With HSE06, we obtain for TeO2 (P2_12_12_1) a computed band gap E_g of 4.26 eV. Measurements on TeO2 (amorphous) find an optical gap of 3.79 eV (UV optical absorption). Calculations on OsGaAl (Fdd2) with HSEsol, of the electrons alone, at long wavelengths yield a birefringence magnitude of 0.395 and a refractive index of 4.180. With r2SCAN+rVV10, we obtain for CdBe4Se5 (I-4m2) a formation energy per atom of -0.86 eV/atom. Calculations on Cd3ZnSe4 (P-43m) with r2SCAN+rVV10 yield a magnetic moment per atom of 0.00 μB per atom. With PBE0, we obtain for RaLuAcTiO6 (F-43m) an optical dielectric constant of 4.56, a lowest optical phonon frequency ω_opt(Γ) of -172 cm⁻¹ and a highest Γ-point phonon frequency including LO–TO splitting of 786 cm⁻¹. With r2SCAN+rVV10, we obtain for Ge2TeO6 (P-31m) a magnetic moment per atom of 0.00 μB per atom. With Boltzmann equation in r2SCAN, we obtain for wurtzite AlN (P63mc) (temperature: 300) an average lattice thermal conductivity at room temperature from the Boltzmann transport equation with r2SCAN of 336.81 W/(m K), a lattice thermal conductivity along the least conductive direction at room temperature (r2SCAN) of 311.6 W/(m K), a ratio of maximum to minimum directional lattice thermal conductivity at room temperature from the Boltzmann transport equation with the r2SCAN functional of 1.12, a mean ratio of phonon line width to phonon frequency at room temperature (DFT-BTE, r2SCAN) of 0.20 % and an off-diagonal share of the lattice thermal conductivity at room temperature from r2SCAN Boltzmann transport of 0.00 %. As measured, it has a thermal conductivity of 250 W/(m K) (ceramic). Calculations on InSnBi2 (P-4m2) with optB88-vdW yield a formation energy per atom of 0.03 eV/atom. With HSE06, we obtain for Ca2AlVO6 (P21/c) a computed band gap E_g of 3.01 eV. With HSE06, we obtain for Tl2Si2O5 (Fm-3m) a formation energy per atom of -2.22 eV/atom. With r2SCAN, we obtain for PbSb4Te4 (P-3m1) a modulus of elasticity in shear of 19.3 GPa and an elastic modulus (E) of 47.1 GPa. Calculations on Sr4Ga2Al3Ge18 (P23) with r2SCAN yield a bulk modulus K of 58 GPa. Calculations on Sc2Rh6B (Fm-3m) with r2SCAN yield a formation energy per atom of -0.81 eV/atom. With r2SCAN+rVV10, we obtain for Zn4P2Te (Fd-3m) a mean atomic volume of 20.7 Å^3/atom. With r2SCAN+rVV10, we obtain for Ba2GeP2N6 (C222_1) a magnetic moment per atom of 0.00 μB per atom. With HSE06, we obtain for AgPN2 (I-42d) a formation energy per atom of -0.10 eV/atom.